Pd<sub>3</sub>ZnO<sub>6</sub> [Cmmm], neutral Pd vacancy (4-fold site), supercell of 40 atoms by SOGGA11 (remark: doubtful) → net spin magnetisation per cell 0.459 μ_B, maximum local spin moment 0.186 μ_B
SrPd<sub>3</sub>P [C2/m], Au-on-Pd substitution (12-fold site), 1-in-18 replacement by r2SCAN-L → DOS within ~0.4 eV of E<sub>F</sub> 0.407 states/eV per atom
(001)-oriented Hf<sub>2</sub>CuSi<sub>4</sub> surface [Cmcm], d<sub>slab</sub> = 7.3 Å by DFT-HSE06 → computed VBM–CBM gap 0.00 eV
La<sub>6</sub>RuIr<sub>2</sub>Rh [R3], neutral Ru-on-Ir antisite defect (next to 6 La and 1 Ru), vs. pure elements, 30 atoms/cell by DFT-HSE06 (remark: doubtful: it includes the strain energy of another functional's geometry) → defect formation enthalpy ΔH<sub>f</sub> 1.12 eV